Simulation summary

Compound & Symmetry & Functional & Result \\
\hline
rhombohedral BaNb$_2$O$_3$(AsO$_4$)$_2$ & R$\bar{3}$m & DFT-r2SCAN & energy above hull (E$_{hull}$) 9 meV atom⁻¹; cohesion energy 5.58 eV per atom; D$_{calc}$ 4.33 g cm⁻³ \\
LaSeCl & Pnma & r2SCAN+rVV10 & average phonon frequency of the La atoms 106 cm⁻¹; average phonon frequency of the Se atoms 127 cm⁻¹; average phonon frequency of the Cl atoms 195 cm⁻¹ \\